NiAs-type AlP (space group P63/mmc), (10-10) surface, 12.4 Å film by HSE (remark: doubtful) → work function 5.95 eV
Cu1 Hf1 Zn1 (space group #189), (10-10) surface, film thickness 17.5 Å by GGA-PBEsol → work function 3.98 eV